DFT results

Calculations on a crystalline Ag₃Ni gate electrode on a-HfO₂ with r²SCAN (remark: a learned potential made the glass; this method failed its lab check) yield an effective work function of 4.373 eV.